Within HSE06+D3, an atomically thin sheet of ZrTiI4 (space group Cm) (number of layers: 1) is found to have a theoretical minimum direct band gap of 0.564 eV.

Within HSE06, substitutional Se on the Ga site (Se_Ga) in Ga2S2Te (space group I41md) (1/12 substitution) is found to have an a of 7.206 Å, a cell parameter along the c axis of 10.86 Å, a doped-site bond distance d_avg, averaged over the 4 nearest neighbours of 2.807 Å and a change in cell volume per atom of 6.406 %.

Within r2SCAN, LiAgHgBr4 (space group I-4) is found to have a hole conductivity effective mass (directional harmonic mean) of 0.931 mₑ, a Voigt–Reuss–Hill shear modulus of 4.04 GPa, a polycrystalline Young's modulus (Hill) of 11.05 GPa, an elastic stiffness constant C11 of 17.53 GPa, an elastic stiffness constant C12 of 12.50 GPa and an elastic stiffness constant C13 of 12.50 GPa.

Within PBEsol, As substituting for Si (site 2 of 2) in Pt10GeSi4 (space group P-1) (1 in 8) is found to have a ΔE_sub of 1.75 eV.

Within r2SCAN, substitutional Hf on the Cu site (Hf_Cu) in stannite Cu2HgSnSe4 (space group I-42m) (1/8 substitution) is found to have a ΔE_sub of -0.30 eV.

Within PBEsol, a neutral Au-on-Ga antisite defect (Au_Ga) in ScAuGa (space group P63/mmc) (36-site supercell, all Δμ = 0 relative to the elemental phases) (remark: doubtful) is found to have an energy of formation of 0.19 eV.

Within PBEsol, I substituting for Se (site 2 of 2) in Y8GaSe4S3 (space group R-3m) (25% I) is found to have a N(E) within ~0.4 eV of E_F of 0.367 states/eV per atom.

Substitutional Au on the Si site (Au_Si) in tetragonal SiS2 (space group I-42d) (1/8 substitution) was studied in mTASK, where its total spin moment per cell equals 0.996 μ_B and its maximum spin magnetic moment on a single atom equals 0.148 μ_B.

Within r2SCAN, a neutral vacant Sc site (Va_Sc) (site 2 of 3) in Sc3InGaN5 (space group R3m) (40-site supercell, all Δμ = 0 relative to the elemental phases) is found to have an energy of formation of 10.32 eV.

Within PBEsol, Sr2La2CoTe2O12 (space group R-3) (remark: doubtful: two programs disagree under PBEsol) is found to have a volume per atom of 12.9 Å^3/atom.

Within HSE06+D3, InAlS2Se (space group Cmc21) is found to have a theoretical minimum direct band gap of 2.810 eV.

Y4Pd3Ge (space group Pmm2) was studied in PBEsol, where its N(E) within ~0.4 eV of E_F equals 0.712 states/eV per atom.

MnFePd2PtNi3 (space group Pmmm) was studied in SOGGA11, where its magnetic moment per atom equals 1.15 μB per atom.

Within r2SCAN, a neutral native As interstitial (As_i) in Zr7As4 (space group P-1) (44 atoms per supercell) is found to have a maximum host-atom displacement Δr_max of 0.417 Å.

Within PBEsol+SOC, a neutral vacant Mg site (Va_Mg) (site 2 of 4) in Mg4Sn3Ge3O16 (space group P3m1) (26 atoms per supercell) is found to have a total spin moment per cell of 2 μ_B, a maximum spin magnetic moment on a single atom of 0.305 μ_B and a largest magnitude of the atomic orbital moment μ_L of 0.001 μ_B.

Zr4CoPd (space group P4/mcc) was studied in HSE06, where its N(E) within ~0.4 eV of E_F equals 0.806 states/eV per atom.